First-principles data

## triclinic ScHf3Ge4Sb4 [P-1]
PBEsol results
energy of formation: -0.6 eV per atom

## cubic InNiPtMg [F-43m], at 8 GPa
TM results
volume: 15 Å³ per atom

## LiZrRhSi [F-43m]
MACE-MPA-0+D3(BJ) (machine-learned potential) results
bulk modulus: 217 GPa

## rhombohedral Zn2Hg2CdSe5 [R3m], R3m order with 0% unlike pairs
PBEsol results
volume: 26 Å³ per atom

## triclinic PdO2F5 [P1]
mBEEF results
density of states within about 0.2 eV of the Fermi level: 0.679 states/eV per atom

## trigonal SiSn [P3m1], -2.25% biaxial strain in the (0001) plane, other dimensions held
r2SCAN results
computed smallest direct gap: 0.929 eV

## tetragonal CdSnSe2 [P4/mmm]
PBEsol results
computed band gap: 0.0 eV

## orthorhombic PtNiW2 [Pmmm]
PBEsol results
energy of formation: -0.1 eV per atom